ωB97X-D3(BJ) predicts that gaseous Ni(C2H5)Cl2I (remark: spin-contaminated; a ground state's spin is unsure; a species has a lower, rearranged form) has a permanent electric dipole moment (μ) of 3.12 D. ωB97X-D3(BJ) predicts that gaseous Rh(CH3CH(CH3)O)(cod) (cod: 1,5-cyclooctadiene) has a permanent electric dipole moment (μ) of 2.11 D. rev-vdW-DF2 gives gaseous CuC14F21H12O8P2, the monomer of Cu2(C6H6F9O3P)4(O2CCF3)2 (C6H6F9O3P has SMILES FC(F)(F)COP(OCC(F)(F)F)OCC(F)(F)F) (from the crystal with space group P21/c, 2 formula units per primitive cell, an ordered model of a disordered crystal) a net dipole moment of 3.23 D and a lowest harmonic wavenumber of 9 cm^-1. ωB97M-V without VV10//ωB97X-D3(BJ) gives gaseous Y(vinyl)3 (name: trivinylyttrium) a magnitude of the dipole moment of 0.12 D. rev-vdW-DF2 predicts that gaseous YB6C6H36N3, the monomer of Y2(C2H12B2N)6 (C2H12B2N has SMILES [BH3-][N+]([BH3-])(C)C) (from the crystal with space group Pna21, 4 formula units per primitive cell) has a net dipole moment of 0.03 D. ωB97M-V without VV10//ωB97X-D3(BJ) predicts that gaseous Mn(iPr-amd)2 (name: bis(N,N'-diisopropylacetamidinato)manganese) has a magnitude of the dipole moment of 0.09 D. rev-vdW-DF2 gives gaseous Sr(diglyme)(C2H12B2N)2 (C2H12B2N has SMILES [BH3-][N+]([BH3-])(C)C) (from the crystal with space group Pnma, 4 formula units per primitive cell, hypothetical packing copied from the Ca analogue) a net dipole moment of 6.74 D, a d_avg(Sr–O) of 2.642 Å and a d_avg(Sr–B) of 2.949 Å. ωB97X-D3(BJ) predicts that gaseous In(PH2)Cl2 has a permanent electric dipole moment (μ) of 3.06 D. ωB97X-D3(BJ) gives gaseous RuH(CH2CHCH2)2(CH3O) a permanent electric dipole moment (μ) of 2.55 D. ωB97X-D3(BJ) gives gaseous Ta(HCOO)(CH3)2Cl2 a permanent electric dipole moment (μ) of 0.41 D. rev-vdW-DF2 gives gaseous Os(cod)(acac)2 (corresponding to a hypothetical crystal of space group P21/c with a primitive cell of 4 formula units, packed as in the Ru analogue) a net dipole moment of 2.13 D, a d_avg(Os–O) of 2.082 Å and a d_avg(Os–C) of 2.157 Å. ωB97X-D3(BJ) gives gaseous IrH(SiH3)(hfac)(CO)2 (hfac: hexafluoroacetylacetonate) a permanent electric dipole moment (μ) of 1.55 D. ωB97X-D3(BJ) gives gaseous triplet CuH(acac)(NH2) (acac: acetylacetonate) (remark: a species has a lower, rearranged form; a species is a high-lying triplet, not what would really form) a permanent electric dipole moment (μ) of 3.62 D. ωB97M-V without VV10//ωB97X-D3(BJ) gives gaseous Pd(NH2)(acac) (name: (acetylacetonato)(amido)palladium) a magnitude of the dipole moment of 2.83 D. rev-vdW-DF2 predicts that gaseous AgC5F6HN2, the monomer of Ag3(C5HF6N2)3 (C5HF6N2 has SMILES FC(F)(F)c1cc(C(F)(F)F)[n-]n1) (from the crystal with space group P-1, 2 formula units per primitive cell, an ordered model of a disordered crystal) has a net dipole moment of 6.84 D and a lowest harmonic wavenumber of 12 cm^-1. ωB97X-D3(BJ) predicts that gaseous GeH3OCH2CH3 has a permanent electric dipole moment (μ) of 1.14 D. ωB97X-D3(BJ) predicts that gaseous Hf(CH3S)I3 has a permanent electric dipole moment (μ) of 1.86 D. ωB97X-D3(BJ) predicts that gaseous W(SiH3)(CH3)5 has a permanent electric dipole moment (μ) of 2.54 D. ωB97X-D3(BJ) gives gaseous RuO((CH3)3CNH)F3 a permanent electric dipole moment (μ) of 5.03 D. rev-vdW-DF2 gives gaseous Co(C15H23Si2)(cod) (C15H23Si2 has SMILES C[Si](C)(C)c1cc([Si](C)(C)C)[c-]2ccccc12) (from the crystal with space group P21/c, Z = 4 per primitive cell) a net dipole moment of 0.36 D and a d_avg(Co–C) of 2.064 Å. ωB97X-D3(BJ) gives gaseous Mo(HCOO)Cp(CO)3 a permanent electric dipole moment (μ) of 4.24 D. ωB97X-D3(BJ) predicts that gaseous Ni(acac)(CH3) (acac: acetylacetonate) has a permanent electric dipole moment (μ) of 3.09 D. ωB97X-V predicts that gaseous MoH(HCOO)(CO)3 has a permanent electric dipole moment (μ) of 2.15 D. ωB97X-D3(BJ) predicts that gaseous BCl(OH)2 has a permanent electric dipole moment (μ) of 1.09 D.